DFT results

The (001) surface of CoAsTe (space group P2_13) (14.8 Å thick) was studied in DFT-HSE06, where its mean nearest-neighbour distance equals 2.405 Å, its vertical distance between the film's topmost and bottommost nuclei equals 13.49 Å and its separation of the closest pair of atoms equals 2.277 Å. Within DFT-r2SCAN, the (100) surface of SrCa2Zn2 (space group I4/mmm) (9.8 Å thick) is found to have a mean nearest-neighbour distance of 2.881 Å, a vertical distance between the film's topmost and bottommost nuclei of 7.832 Å and a separation of the closest pair of atoms of 2.395 Å. The (001) surface of rock-salt GaP (space group Fm-3m) (7.6 Å film) was studied in DFT-r2SCAN, where its mean nearest-neighbour distance equals 2.519 Å, its vertical distance between the film's topmost and bottommost nuclei equals 5.221 Å and its separation of the closest pair of atoms equals 2.477 Å. Within DFT-r2SCAN, the (110) surface of Ba2Ir3O8 (space group C2/m) (5.6 Å film) is found to have a mean nearest-neighbour distance of 2.023 Å, a vertical distance between the film's topmost and bottommost nuclei of 4.206 Å and a separation of the closest pair of atoms of 1.802 Å. The (11-20) surface of Sc2InSe (space group P6_3/mmc) (3.6 Å thick) was studied in DFT-r2SCAN, where its mean nearest-neighbour distance equals 2.698 Å, its vertical distance between the film's topmost and bottommost nuclei equals 2.499 Å and its separation of the closest pair of atoms equals 2.646 Å. Within DFT-HSE06, the (11-20) surface of ordered Mg0.5Cd0.25Zn0.25Se (space group P3m1) (4.2 Å thick) is found to have a mean nearest-neighbour distance of 2.469 Å, a vertical distance between the film's topmost and bottommost nuclei of 2.658 Å and a separation of the closest pair of atoms of 2.392 Å. Within DFT-r2SCAN, the (010) surface of WAlO4 (space group P2_1/c) (4.5 Å thick) is found to have a mean nearest-neighbour distance of 1.805 Å, a vertical distance between the film's topmost and bottommost nuclei of 4.326 Å and a separation of the closest pair of atoms of 1.773 Å. Within DFT-r2SCAN, the (11-20) surface of Mg4Rh2SnGe (space group P-6m2) (6.6 Å film) is found to have a mean nearest-neighbour distance of 2.636 Å, a vertical distance between the film's topmost and bottommost nuclei of 4.873 Å and a separation of the closest pair of atoms of 2.354 Å. Within DFT-r2SCAN, the (100) surface of KP (space group P2_12_12_1) (6.0 Å thick) is found to have a mean nearest-neighbour distance of 2.678 Å, a vertical distance between the film's topmost and bottommost nuclei of 5.403 Å and a separation of the closest pair of atoms of 2.108 Å. The (11-20) surface of InBiSe2 (space group R3m) (6.3 Å thick) was studied in DFT-HSE06, where its mean nearest-neighbour distance equals 2.726 Å, its vertical distance between the film's topmost and bottommost nuclei equals 4.547 Å and its separation of the closest pair of atoms equals 2.600 Å. The (100) surface of BaCa2Au2 (space group I4/mmm) (9.6 Å thick) was studied in DFT-r2SCAN, where its mean nearest-neighbour distance equals 3.013 Å, its vertical distance between the film's topmost and bottommost nuclei equals 7.830 Å and its separation of the closest pair of atoms equals 2.721 Å. Cr2Fe (space group Fmmm) was studied in DFT-r2SCAN (remark: doubtful: the cells may be in different spin or electronic states, so their differences needn't come from the stated change), where its mean nearest-neighbour distance equals 2.436 Å and its separation of the closest pair of atoms equals 2.436 Å. The (010) surface of Ba2Au2Sn (space group Immm) (6.4 Å thick) was studied in DFT-r2SCAN, where its mean nearest-neighbour distance equals 2.997 Å, its vertical distance between the film's topmost and bottommost nuclei equals 6.061 Å and its separation of the closest pair of atoms equals 2.725 Å. Within DFT-r2SCAN, the (100) surface of TiTa2Nb2 (space group C2/m) (20.0 Å thick) is found to have a mean nearest-neighbour distance of 2.764 Å, a vertical distance between the film's topmost and bottommost nuclei of 18.46 Å and a separation of the closest pair of atoms of 2.693 Å. The (001) surface of La3GeS2 (space group Immm) (12.5 Å thick) was studied in DFT-r2SCAN, where its mean nearest-neighbour distance equals 2.943 Å, its vertical distance between the film's topmost and bottommost nuclei equals 10.44 Å and its separation of the closest pair of atoms equals 2.900 Å. Within DFT-PBEsol, a (100) surface slab of TiTaSi (ca. 11 Å thick, in the ordered crystal's own setting, outermost Ti sites occupied by Hf) is found to have a mean nearest-neighbour distance of 2.593 Å, a distance between the outermost atomic planes of 9.764 Å and a shortest interatomic distance between a substituted site and the remainder of the film of 2.714 Å.